1. (311) Au₃NbTe₄ surface [P-43m, #215]: r²SCAN+rVV10 (remark: may be polar) surface energy 0.6 J m⁻²
2. (20-23) Sc₂Fe₃Al surface [P6₃/mmc, #194]: r2SCAN surface energy 1.9 J m⁻²
3. Ga3BO6 [Pnma], (121) surface: r2SCAN surface energy 1.3 J m⁻²
4. (0001) Sb₇Te surface [P3m1, #156]: r²SCAN+rVV10 surface energy 0.2 J m⁻²